MACE-MPA-0 (machine-learned potential) gives a neutral sulfur vacancy (V_{S}) in beta-potassium bismuth sulfide (28-atom supercell, referenced to the pure elements) a formation energy of 2.26 eV.